First-principles data

According to r2SCAN+rVV10, the band of the antisymmetric deformation of CH3 bonded to C (4 modes per cell) at the reacting site after the step O-HfCl3* + iPrOH → O-HfCl2(OiPr)* + HCl (earlier: HfCl4 binds at O-H and loses Cl as HCl) on (101) surface of α-cristobalite SiO2 with 4.9 Q³ silanols/nm² (cell covering 1.6 square nanometres) (remark: not checked against measurements; the product may have lower forms) has an IR intensity per cell with the field normal to the surface of 7.5 km/mol.